Calculated properties

| formula | space group | functional | result |
|---|---|---|---|
| Cu3Si2 | #166 | HSE06 | lowest zone-center optical phonon frequency (negative if imaginary) 79.72 1/cm |
| Ag3LiS2 | R-3m | PBEsol | electron effective mass m* 0.39 mₑ |
| CNTaZr | #160 | optB88-vdW | volume per atom 12 Å3/atom |
| TaPtCoAl | P4mm | PBEsol | bulk modulus B_0 230 GPa |
| CaO8Sr3 | #3 | SevenNet-0 (machine-learned potential) | volume per atom 15 Å3/atom |
| ZnSiS3 | R-3 | PET-OMat-S+D3(BJ) (machine-learned potential) | lowest zone-center optical phonon frequency (negative if imaginary) 46.11 1/cm |
| N2TiY | #12 | HSE06 | density of electronic states g(E) within roughly 0.4 eV on either side of the Fermi level 0.256 states/eV per atom |
| BLiS2 | #122 | r2SCAN | density 2.302 g cm⁻³; mean nearest-neighbour distance 2.059 Å; a 5.365 Å; c-axis lattice parameter 8.207 Å; average distance from the Li site to its 4 nearest neighbors 2.417 Å |